Calculated properties

| Crystal | Symmetry | System | Theory | Remark | Defect formation energy [eV] |
|---|---|---|---|---|---|
| NaLi2LaBi2 | C2/m | neutral vacant Li site (Va_Li), 24-atom supercell, referenced to the pure elements | r2SCAN+rVV10 | doubtful: it includes the strain energy of another functional's geometry | 1.42 |
| Ti2InGa | P4/mmm | neutral Ti vacancy, 32-atom cell, from the pure elements | HSE06 | doubtful: it includes the strain energy of another functional's geometry | 1.83 |
| CaCu12 | C2/m | neutral interstitial C (C_i), 26-atom simulation cell, Ca-rich chemical potentials | r2SCAN+D4 | - | 1.93 |
| La2Ir4CoAs3 | P-4m2 | neutral vacant Ir site (Va_Ir) (site 1 of 3), 30-atom supercell, referenced to the pure elements | SevenNet-0 (machine-learned potential) | - | 0.57 |
| Y6PtIn2 | P-62m | neutral Pt interstitial, 27-atom cell, from the pure elements | MACE-MPA-0 (machine-learned potential) | - | -1.30 |
| Mg5Sc4 | I4/mmm | neutral Sc on the Mg site (Sc_Mg) (next to 8 Mg and 4 Sc), 27-atom simulation cell, Sc-rich chemical potentials | r²SCAN | - | 0.58 |
| SnGe4S2Te3 | Cm | neutral Te vacancy (site 3 of 3), 30-atom cell, from the pure elements | r²SCAN | - | 1.92 |
| GaAlBN3 | Cc | neutral vacant Al site (Va_Al), 36-atom supercell, referenced to the pure elements | PET-OMat-S (machine-learned potential) | - | 7.88 |
| TaNbSi2P2 | P4mm | neutral vacant Si site (Va_Si), 24-atom supercell, referenced to the pure elements | PET-MAD-S 1.6 (machine-learned potential) | - | 1.46 |
| K3Au3As2 | R-3m | neutral vacant K site (Va_K) (14-fold site), 32-atom supercell, referenced to the pure elements | HSE06 | doubtful: it includes the strain energy of another functional's geometry | 2.12 |
| SrMoF6 | Fm-3m | neutral vacant Mo site (Va_Mo), 32-atom supercell, referenced to the pure elements | r²SCAN | doubtful: the run may have ended in a false, metastable or unconverged electronic or spin state | 14.40 |
| RbZn4As3 | P4/mmm | neutral vacant Rb site (Va_Rb), 32-atom supercell, referenced to the pure elements | SevenNet-l3i5 (machine-learned potential) | - | 1.66 |
| IrIn2O6 | Pnnm | neutral interstitial F (F_i), 36-atom supercell, referenced to the pure elements | GGA-PBEsol | - | -0.44 |
| Ge3BiGaTe6 | Cm | neutral Ge vacancy (site 2 of 3), 33-atom cell, from the pure elements | r²SCAN | doubtful: it includes the strain energy of another functional's geometry | 0.64 |
| PdGeSe4 | - | neutral Pd vacancy in a sheet, 36-atom cell, from the pure elements | LDA | doubtful: it includes the strain energy of another functional's geometry | 4.43 |
| La8Ir3Te4Se | R-3m | neutral La on the Ir site (La_Ir), 32-atom supercell, referenced to the pure elements | HSE06 | doubtful: it includes the strain energy of another functional's geometry | 3.87 |
| MgLaAu4Zn2 | R-3m | neutral La vacancy, 32-atom cell, from the pure elements | r2SCAN+SOC | doubtful: it includes the strain energy of another functional's geometry | 4.53 |
| Ta3WSe8 | - | neutral vacant Se site (Va_Se) (site 3 of 4) in a sheet, 36-atom supercell, referenced to the pure elements | r2SCAN+SOC | doubtful: it includes the strain energy of another functional's geometry | 2.84 |
| Cd3Hg2ZnTe6 | P1 | neutral Zn-on-Cd antisite (site 2 of 3), 36-atom cell, from the pure elements | r²SCAN | doubtful: it includes the strain energy of another functional's geometry | -0.09 |
| FrRb2TaTe4 | I-42m | neutral vacant Ta site (Va_Ta), 32-atom supercell, referenced to the pure elements | r²SCAN | - | 4.64 |
| Ti5WRu4 | P4/mmm | neutral Ti-on-W antisite, 40-atom cell, from the pure elements | optPBE-vdW | doubtful: it includes the strain energy of another functional's geometry | -0.12 |
| Nb2MoCrN4 | C2/m | neutral native N interstitial (N_i), 32-atom supercell, referenced to the pure elements | r2SCAN+rVV10 | - | 2.58 |
| Y3Mn3S8 | R-3m | neutral Y vacancy, 28-atom cell, from the pure elements | GGA-PBEsol | not the ground state | 7.26 |
| Cd2Zn3STe4 | Cm | neutral interstitial H (H_i), 40-atom supercell, referenced to the pure elements | r2SCAN+D4 | - | 1.14 |